Computed values

Sm2CoGe2 (space group C2/m) / PBE / volume 21 Å³/atom
Cd₄CuO₅ (space group I4/m) / r²SCAN / volume 12 Å³/atom
ordered Hg₀.₅Zn₀.₅S₀.₅Se₀.₅ (space group Cm) / PBEsol / volume 24 Å³/atom
Sr2LuBiO6 (space group C2/m), -1.6% biaxial strain in the (010) plane / PET-OMat-S (machine-learned potential) / volume 15 Å³/atom
Ag₄Au₅Pd (space group P2/m) / EAM (force field) / volume 17 Å³/atom
AsS2 (space group P-3m1) / vdW-DF3-opt2 / volume 20 Å³/atom
Ni5Cu2 (space group Immm) / r²SCAN / volume 11 Å³/atom
ordered CuVSe₁.₅S₁.₅ (space group Pm), -0.75% uniaxial strain along [001] / r2SCAN+D3(BJ) / volume 18 Å³/atom